[MACE-MPA-0 (machine-learned potential)] Nb2MoAu (space group Fm-3m): elastic modulus C11 = 163.6 GPa, elastic modulus C12 = 192.6 GPa, elastic modulus C44 = 36.49 GPa
[PET-MAD-S 1.6+D3(BJ) (machine-learned potential)] strontium hexafluoroplumbate (space group R-3m) (remark: doubtful: the cell is unstable against strain in DFT): elastic modulus C11 = 72.79 GPa, elastic modulus C12 = 70.64 GPa, elastic modulus C13 = 34.80 GPa, elastic modulus C33 = 139.6 GPa, elastic modulus C44 = 11.69 GPa
[HSE06] HfRuVSi2 (space group I-4m2) (remark: doubtful: the run may have ended in a false, metastable or unconverged electronic or spin state): elastic modulus C11 = 91.15 GPa, elastic modulus C12 = 110.0 GPa, elastic modulus C13 = 237.9 GPa, elastic modulus C33 = 227.0 GPa
[HSE06] InZn2 (space group R-3m) (remark: doubtful: the cell is unstable against strain in DFT): elastic modulus C11 = 36.29 GPa, elastic modulus C12 = 58.12 GPa, elastic modulus C13 = 37.67 GPa, elastic modulus C33 = 76.17 GPa, elastic modulus C44 = 18.12 GPa
[HSEsol] Ta2AuSi (space group P4/mmm) (remark: doubtful: the cell is unstable against strain in DFT): elastic modulus C11 = 362.3 GPa, elastic modulus C12 = 144.6 GPa, elastic modulus C13 = 158.9 GPa, elastic modulus C33 = 348.3 GPa, elastic modulus C44 = 110.3 GPa
[SevenNet-0 (machine-learned potential)] Sr3ZnO4 (space group I-42m) (remark: doubtful: the cell is unstable against strain in DFT): elastic modulus C11 = 161.6 GPa, elastic modulus C12 = 59.03 GPa, elastic modulus C13 = 48.34 GPa, elastic modulus C33 = 34.61 GPa, elastic modulus C44 = 15.26 GPa
[PBEsol] TaSi (space group P-6m2) (remark: doubtful: the cell is unstable against strain in DFT): elastic modulus C11 = 160.2 GPa, elastic modulus C12 = 224.1 GPa, elastic modulus C13 = 171.1 GPa, elastic modulus C33 = 362.9 GPa, elastic modulus C44 = 140.7 GPa
[PET-OMAD-S (machine-learned potential)] Au3Ge (space group Pm-3m): elastic modulus C11 = 106.9 GPa, elastic modulus C12 = 113.5 GPa, elastic modulus C44 = -14.06 GPa
[PBEsol] CaBeSe2 (space group I-42d) (remark: doubtful: the cell is unstable against strain in DFT): elastic modulus C11 = 125.3 GPa, elastic modulus C12 = 51.43 GPa, elastic modulus C13 = 37.00 GPa, elastic modulus C33 = 39.55 GPa, elastic modulus C44 = 21.17 GPa
[PET-OMat-S (machine-learned potential)] Sb2Ga2AlN5 (space group R3m): elastic modulus C11 = 224.0 GPa, elastic modulus C12 = 112.2 GPa, elastic modulus C13 = 5.93 GPa, elastic modulus C33 = 56.30 GPa, elastic modulus C44 = -57.28 GPa
[PBEsol] Cs2KInCl6 (space group R-3) (remark: doubtful: the cell is unstable against strain in DFT): elastic modulus C11 = 20.93 GPa, elastic modulus C12 = 20.87 GPa, elastic modulus C13 = 13.76 GPa, elastic modulus C33 = 23.09 GPa, elastic modulus C44 = -0.57 GPa
[PET-OMat-S (machine-learned potential)] ZnTa3B8 (space group P6/mmm) (remark: doubtful: the cell is unstable against strain in DFT): elastic modulus C11 = 546.5 GPa, elastic modulus C12 = 66.56 GPa, elastic modulus C13 = 154.5 GPa, elastic modulus C33 = 344.4 GPa, elastic modulus C44 = -378.4 GPa
[LDA+SOC] FrBiN2 (space group Fd-3m): elastic modulus C11 = 43.40 GPa, elastic modulus C12 = 44.58 GPa, elastic modulus C44 = 22.49 GPa
[PET-MAD-S 1.6 (machine-learned potential)] Rb2Ba2AsSb (space group P4mm): elastic modulus C11 = 28.36 GPa, elastic modulus C12 = 1.81 GPa, elastic modulus C13 = 10.92 GPa, elastic modulus C33 = 26.00 GPa, elastic modulus C44 = 0.14 GPa
[HSE06] CdIrNiPb (space group F-43m) (remark: doubtful: the cell is unstable against strain in DFT): elastic modulus C11 = 116.4 GPa, elastic modulus C12 = 153.8 GPa, elastic modulus C44 = 46.21 GPa
[PBEsol] Sc2MoAl5 (space group I4mm) (remark: doubtful: the cell is unstable against strain in DFT): elastic modulus C11 = 110.5 GPa, elastic modulus C12 = 131.1 GPa, elastic modulus C13 = 74.88 GPa, elastic modulus C33 = 177.1 GPa, elastic modulus C44 = 38.34 GPa
[MACE-MPA-0 (machine-learned potential)] AuInPd2 (space group P4mm) (remark: doubtful: the cell is unstable against strain in DFT): elastic modulus C11 = 108.9 GPa, elastic modulus C12 = 109.2 GPa, elastic modulus C13 = 90.80 GPa, elastic modulus C33 = 203.2 GPa, elastic modulus C44 = 31.03 GPa
[PET-MAD-S 1.6 (machine-learned potential)] YTaSb (space group P4/nmm): elastic modulus C11 = 113.0 GPa, elastic modulus C12 = 137.2 GPa, elastic modulus C13 = 52.18 GPa, elastic modulus C33 = 179.3 GPa, elastic modulus C44 = 48.72 GPa
[PET-MAD-S 1.6 (machine-learned potential)] LiK2BiI6 (space group R3): elastic modulus C11 = 16.52 GPa, elastic modulus C12 = 10.62 GPa, elastic modulus C13 = 3.52 GPa, elastic modulus C33 = 8.79 GPa, elastic modulus C44 = 1.86 GPa
[HSE06] TaRu2Al (space group I-4m2) (remark: doubtful: the cell is unstable against strain in DFT): elastic modulus C11 = 261.8 GPa, elastic modulus C12 = 344.4 GPa, elastic modulus C13 = 161.2 GPa, elastic modulus C33 = 392.8 GPa, elastic modulus C44 = 92.65 GPa
[r2SCAN] NaScSSe (space group P3m1) (remark: doubtful: the cell is unstable against strain in DFT): elastic modulus C11 = 92.90 GPa, elastic modulus C12 = 29.63 GPa, elastic modulus C13 = 26.17 GPa, elastic modulus C33 = 95.79 GPa, elastic modulus C44 = -8.76 GPa
[PBEsol] Ta5Ru3 (space group P4/mmm) (remark: doubtful: the cell is unstable against strain in DFT): elastic modulus C11 = 250.9 GPa, elastic modulus C12 = 300.6 GPa, elastic modulus C13 = 224.7 GPa, elastic modulus C33 = 315.2 GPa, elastic modulus C44 = 96.42 GPa
[SevenNet-l3i5 (machine-learned potential)] PtIrAl2 (space group I-4m2): elastic modulus C11 = 262.7 GPa, elastic modulus C12 = 250.3 GPa, elastic modulus C13 = 124.0 GPa, elastic modulus C33 = 236.0 GPa, elastic modulus C44 = -46.38 GPa
[SevenNet-0 (machine-learned potential)] RbCsO (space group F-43m): elastic modulus C11 = 53.38 GPa, elastic modulus C12 = 2.30 GPa, elastic modulus C44 = -8.31 GPa
[MACE-MPA-0 (machine-learned potential)] Hg2AlBiO6 (space group R3): elastic modulus C11 = 211.5 GPa, elastic modulus C12 = 102.9 GPa, elastic modulus C13 = 59.66 GPa, elastic modulus C33 = 124.4 GPa, elastic modulus C44 = 1.35 GPa
[PBEsol] lucabindiite (KAs4O6Cl): elastic modulus C11 = 143.5 GPa, elastic modulus C12 = 57.83 GPa, elastic modulus C13 = 7.58 GPa, elastic modulus C33 = 34.58 GPa, elastic modulus C44 = -2.35 GPa
[optB88-vdW] Rb2LuGaCl6 (space group R-3) (remark: doubtful: the cell is unstable against strain in DFT): elastic modulus C11 = 32.48 GPa, elastic modulus C12 = 25.30 GPa, elastic modulus C13 = 14.12 GPa, elastic modulus C33 = 20.25 GPa, elastic modulus C44 = -6.60 GPa
[LDA] AuPdSb (space group F-43m) (remark: doubtful: the cell is unstable against strain in DFT): elastic modulus C11 = 100.1 GPa, elastic modulus C12 = 125.1 GPa, elastic modulus C44 = -19.76 GPa
[SevenNet-l3i5 (machine-learned potential)] AgZnGe (space group F-43m): elastic modulus C11 = 67.05 GPa, elastic modulus C12 = 75.46 GPa, elastic modulus C44 = -0.72 GPa
[PBEsol] NaSr2Nb3O10 (space group P4/mmm) (remark: doubtful: the cell is unstable against strain in DFT): elastic modulus C11 = 284.5 GPa, elastic modulus C12 = 31.43 GPa, elastic modulus C13 = 49.25 GPa, elastic modulus C33 = 128.8 GPa, elastic modulus C44 = -601.6 GPa
[vdW-DF] AuBiF4 (space group I41/amd): elastic modulus C11 = 83.04 GPa, elastic modulus C12 = 62.76 GPa, elastic modulus C13 = 54.02 GPa, elastic modulus C33 = 110.0 GPa, elastic modulus C44 = 16.20 GPa
[PET-OMat-S (machine-learned potential)] NaBaAgSnS4 (space group I-4): elastic modulus C11 = 62.13 GPa, elastic modulus C12 = 33.44 GPa, elastic modulus C13 = 25.30 GPa, elastic modulus C33 = 39.06 GPa, elastic modulus C44 = 13.45 GPa